Formula	System	Functional	Intrinsic atomic orbital charge on Sc [e]	Intrinsic atomic orbital charge on the citrate ligand [e]	Mean intrinsic atomic orbital charge per water ligand [e]	Intrinsic atomic orbital charge on the most positive H [e]
Sc(C₆H₆O₇)(H₂O)₄⁺ (aq)	distorted pentagonal bipyramidal, singlet, ligand bound by 1 alcohol OH and 2 carboxyl O, protonated at carboxyl O and coordinated alcohol O; ligand, in any protonation state: citrate	ωB97M-V/SMD//B3LYP-D4 with no outer waters	1.43	-1.18	0.19	0.442